DFT results

r2SCAN gives Y<sub>3</sub>SbTe<sub>6</sub> (C2/m, No. 12) an electronic dielectric constant of 10.87.

r2SCAN+rVV10 gives the (110) surface plane of Sc<sub>2</sub>Zr<sub>2</sub>O (Fd-3m, No. 227) a workfunction of 3.25 eV.

r2SCAN+rVV10 gives InSbSe<sub>3</sub> (Pnma, No. 62) a net magnetization of 0.00 Bohr magnetons per atom.

r2SCAN gives Ga<sub>2</sub>Al (P-3m1, No. 164) a ρ of 5.42 g/cc, an energy relative to the most stable decomposition products of 112 meV/atom, a cohesive energy of 2.98 eV atom⁻¹ and a total DOS at the Fermi energy of 0.37 per eV per atom.

HSE06, on the structure from r2SCAN predicts that KRuO<sub>3</sub> (P6<sub>3</sub>/mmc, No. 194) has an electronic dielectric constant of 9.08.

r2SCAN gives Y<sub>4</sub>NbN<sub>5</sub> (C2/m, No. 12) a volume per atom of 13.6 Å³/atom.

AMSET without the carriers' screening of phonons (r2SCAN's bands fitted to HSE06's, with spin-orbit coupling) predicts that InAlSb<sub>2</sub> (I-42d, No. 122) (temperature: 300, bands: hse06, carriers: holes, doping: 19) has a Seebeck coefficient calculated with AMSET at 300 K and a hole concentration of 10¹⁹ cm⁻³ of 239 uV/K, a peak thermoelectric power factor (PF) for holes calculated with AMSET at 300 K of 17.7 μW/(cm K²), a (S²σ)_max for hole doping along the highest-PF axis (AMSET, T = 300 K) of 17.9 μW/(cm K²), an AMSET p-type PF_best/PF_worst at 300 K and the optimal doping for the best axis of 1.0 and a peak p-type ZT at 300 K with an assumed lattice thermal conductivity of 0.41.

r2SCAN+rVV10 gives Cs<sub>2</sub>SnTe<sub>3</sub> (C2/m, No. 12) a net magnetization of 0.00 Bohr magnetons per atom.

r2SCAN gives Ta<sub>2</sub>VB<sub>2</sub> (P4/mbm, No. 127) a bulk modulus K of 278 GPa.

As measured, MgSiN2 (Pna21) has a band gap of 5.6 eV (X-ray emission and absorption). DD-r2SCANH gives chalcopyrite MgSiN<sub>2</sub> a computed energy band gap of 5.79 eV.

r2SCAN predicts that TiGe<sub>3</sub>O<sub>8</sub> (Cmmm, No. 65) (temperature: 300) has a c-axis κ<sub>lat</sub> at 300 K from first-principles Boltzmann transport (r²SCAN) of 29.40 W/mK.

Boltzmann equation in r2SCAN predicts that HfSnO<sub>4</sub> (Cmmm, No. 65) (temperature: 300) has an avg. lattice thermal conductivity (LTC) at 300 K with the r2SCAN meta-GGA of 32.7 W/mK, a 300 K lattice thermal conductivity (LTC) in the lowest-κ direction from r2SCAN Boltzmann transport calculations of 25.04 W/mK, a lattice thermal conductivity anisotropy ratio κ<sub>max</sub>/κ<sub>min</sub> at 300 K (BTE, r2SCAN) of 1.84, an average phonon broadening relative to mode frequency at 300 K from the BTE with the r2SCAN functional of 1.04 % and a proportion of κ<sub>L</sub> due to wave-like phonon tunnelling at 300 K (Boltzmann equation, r2SCAN) of 1.00 %.